{"formula": "α-cristobalite SiO2(101) with 4.9 single silanols per nm²", "case": "band of the Hf-Cl stretch of Cl bonded to Hf (the higher in wavenumber of 2 such; one mode per cell) at the reacting site after the step Si-O-H* + HfCl4 → Si-O-HfCl3* + HCl (earlier: SiCl4 binds at O-H and loses Cl as HCl, then H2O replaces the grafted group's Cl with OH, releasing HCl (three times)), 1.6 nm² cell", "xc": "GGA-PBEsol", "remark": "such values missed their lab check in r2SCAN+rVV10; the product may have lower forms; less sure, as it couples to atoms that were held", "harmonic wavenumber [cm-1]": 374}